DFT results

Q: What does at 0 K, r2SCAN+rVV10 give for KZnCO3F [P-6c2]?
A: The maximum clamped Pockels coefficient r^S is 0.98 pm/V, the largest n³r at constant strain is 4.1 pm/V and the maximum clamped electro-optic figure of merit n³r/ε (ε along the field) is 0.66 pm/V.

Task: estimate the at 0 K, r2SCAN+rVV10 result for Cu2S3 [Fdd2].
Answer: maximum clamped Pockels coefficient r^S 4.07 pm/V, largest n³r at constant strain 92.9 pm/V and maximum clamped electro-optic figure of merit n³r/ε (ε along the field) 10.95 pm/V

Task: estimate the at 0 K, r2SCAN result for defect chalcopyrite ZnGa2Te4 [I-4].
Answer: maximum clamped Pockels coefficient r^S 6.07 pm/V, maximum clamped n³r/ε (ε along the applied field) 13.96 pm/V and constant-strain EO figure of merit n³r in the most favorable direction 161.7 pm/V

Q: What does at 0 K, r2SCAN+rVV10 give for potassium trisulfide (K2S3) [Cmc2_1]?
A: The maximum clamped Pockels coefficient r^S is 14.86 pm/V, the largest n³r at constant strain is 124.8 pm/V and the maximum clamped electro-optic figure of merit n³r/ε (ε along the field) is 17.794 pm/V.

Task: estimate the at 0 K, r2SCAN+rVV10 result for the titanium tin oxide Ti2Sn3O10 [Cmm2].
Answer: maximum clamped Pockels coefficient r^S 1.94 pm/V, largest n³r at constant strain 21.9 pm/V and maximum clamped electro-optic figure of merit n³r/ε (ε along the field) 0.44 pm/V

Q: What does at 0 K, r2SCAN+rVV10 give for zinc-blende ZnS?
A: The maximum clamped Pockels coefficient r^S is 1.97 pm/V, the constant-strain EO figure of merit n³r in the most favorable direction is 24.9 pm/V and the maximum clamped n³r/ε (ε along the applied field) is 2.96 pm/V.

Task: estimate the at 0 K, r2SCAN result for MgZn2Te3 [Cc].
Answer: maximum clamped Pockels coefficient r^S 3.86 pm/V, maximum clamped n³r/ε (ε along the applied field) 7.20 pm/V and constant-strain EO figure of merit n³r in the most favorable direction 67.8 pm/V

Q: What does at 0 K, r2SCAN give for MgZn4O5 [Cmc21]?
A: The maximum clamped Pockels coefficient r^S is 3.55 pm/V, the constant-strain EO figure of merit n³r in the most favorable direction is 27.8 pm/V and the maximum clamped n³r/ε (ε along the applied field) is 3.16 pm/V.